Calculated properties

At the r²SCAN+rVV10 level, BaGa2SiSe6 (P1) shows a Ba a-axis RMS displacement at 298 K of 0.149 angstrom, a Ba rms displacement from equilibrium along b, ⟨u_b²⟩^(1/2), at 298 K of 0.151 angstrom, a square root of the c-axis mean-square displacement (MSD) of Ba at 298 K of 0.150 angstrom, a Ga a-axis RMS displacement at 298 K of 0.112 angstrom, a Ga rms displacement from equilibrium along b, ⟨u_b²⟩^(1/2), at 298 K of 0.105 angstrom and a square root of the c-axis mean-square displacement (MSD) of Ga at 298 K of 0.105 angstrom.
According to HSE06 with a spin-orbit shift, BiClTe on GaSe has a calculated energy gap of GaSe of 2.983 eV and a calculated energy gap of BiClTe of 1.337 eV.
According to r²SCAN+rVV10 shifted to the HSE06 gap, CsHfCl14 (P1) has an optical absorption coefficient for vertical transitions at a wavelength of 589 nm of 17 per μm.
At the r²SCAN with spin–orbit coupling level, n-type conduction in Ta2NiSe7 (#12) (remark: The undoped crystal's own electrons and holes change the coefficient by 10 μV/K or more up to 10²⁰ per cm³ at 300 K, up to 10²⁰ at 600 K and up to 10²¹ at 900 K, and the second set's often at heavier doping and lower temperature too. Those values, of which some even have their sign reversed, hang on the overlap, and on giving electrons and holes the same relaxation time. r2SCAN can close a real gap. HSE06 gives these bands no gap) shows a S (600 K, doping 1e+18 cm⁻³) of 2 μV/K, a S (600 K, doping 1e+19 cm⁻³) of 2 μV/K and a S (600 K, doping 1e+20 cm⁻³) of -2 μV/K.
At the GW (G0W0 from r²SCAN) level, wurtzite-stannite Cu2HgSiS4 shows a calculated band gap Eg of 1.57 eV.
According to r²SCAN, ThFe2Al10 (#63) (remark: The state that began with all its spins parallel has lost its moments, and lies 9.6 meV per spin above this order in r2SCAN, which is far less than parallel spins do in the model. So its spins don't follow the model, and none of these values can be relied on) has a Curie-Weiss temperature θCW of -335 K.
According to r²SCAN, RhPS (#198) has an electron polaron mass of 1.6 m₀.
According to r²SCAN, VCoNiZn (#99) has a Curie temp. of 179 K and a Curie-Weiss temperature θCW of 181 K.
At the r²SCAN level, NbRhPdPt (#119) shows a Pt-site Vzz of 6.13 ×10²¹ V/m² and a Pt-site field-gradient asymmetry parameter of 0.00.
At the r²SCAN level, KH4C2PO6 (P21) shows a K a-axis RMS displacement at 298 K of 0.153 angstrom, a K rms displacement from equilibrium along b, ⟨u_b²⟩^(1/2), at 298 K of 0.160 angstrom, a square root of the c-axis mean-square displacement (MSD) of K at 298 K of 0.148 angstrom, a H a-axis RMS displacement at 298 K of 0.199 angstrom, a H rms displacement from equilibrium along b, ⟨u_b²⟩^(1/2), at 298 K of 0.187 angstrom and a square root of the c-axis mean-square displacement (MSD) of H at 298 K of 0.185 angstrom.
According to r²SCAN with HSE06 band edges, a Br-on-N antisite defect (Br_N) in La2NBr2F (#72) (in the growth that favours it most) (remark: further charges may be stable) has a defect formation enthalpy with the Fermi energy at midgap of 0.11 eV.
According to r²SCAN, ScPtB4 (#55) has a Pt-site Vzz of 6.01 ×10²¹ V/m² and a Pt-site field-gradient asymmetry parameter of 0.20.
According to r²SCAN+rVV10, C15H10N4 (#2) has a ⟨q_Bader⟩(H) of 0.05 e.
According to HSE06 with spin–orbit coupling, n-type conduction in CaPtGe2 (#71) has a S (300 K, doping 1e+18 cm⁻³) of -4 μV/K, a S (300 K, doping 1e+19 cm⁻³) of -4 μV/K and a S (300 K, doping 1e+21 cm⁻³) of -2 μV/K.
According to r²SCAN+U+rVV10, Tl2VCl6 (I4/mmm) has a NV (300 K) of 1.9e+20 cm⁻³, a VB1–VB2 splitting in the spin channel of the VBM of 0.00 eV and an energy separation between the spin-up and spin-down valence-band maxima of 0.29 eV.
According to r²SCAN, SrY (#129) has a density of states at the Fermi level of 0.87 per eV per atom and a bare Sommerfeld coefficient of 4.10 mJ/(mol K²).